DFT results

We ran PBE on W3MoSi8 (tungsten molybdenum silicide) (space group C2/m) (uniaxial strain ∥ [010]: +0.75%) and found that its D(E) averaged from about 0.4 eV below to about 0.4 eV above EF is 0.128 states/eV per atom.
We ran PBE+D3(BJ) on BiSbSe2 (space group P3m1) (lattice parameters set to BiSbTe2 values) and found that its D(E) averaged from about 0.4 eV below to about 0.4 eV above EF is 0.137 states/eV per atom.
When HfZr2Ti3N6 (hafnium zirconium titanium nitride) (space group Cm) ((001) biaxial strain, ε∥ = +3%, ε⊥ = 0) is calculated with SCAN, the D(E) averaged from about 0.4 eV below to about 0.4 eV above EF is 0.403 states/eV per atom.
When Pb5Si6 (space group C2/c) (at 6 GPa) is calculated with TPSS, the D(E) averaged from about 0.4 eV below to about 0.4 eV above EF is 0.436 states/eV per atom.